Simulation summary

Q: What does PBEsol give for a Ca_Rb center in SnCdRb2Cl6 [R-3, #148] (substituted fraction x = 1/8) (remark: doubtful)?
A: The substitution energy E_sub is -0.28 eV.